DFT results

Compound & System & Theory & Remark & Energy of reaction from the separated gas molecule and glass, negative when energetically favored [eV] \\
\hline
amorphous WO3 & reaction W-O + NH3 → W-NH2 + H-O of one molecule with one W-O bond, at one 1.69 Å bond picked as typical, with the attacked W bonded to 6 O, and the leaving O to 1 W & r²SCAN on r²SCAN+rVV10 geometries & the same calculation in r2SCAN+rVV10 missed its lab check on reaction energies; a learned potential made the glass; its cells are open ones, with large voids; the search is unsure in glasses with a metal; the attacked bond doesn't fully break & 0.27 \\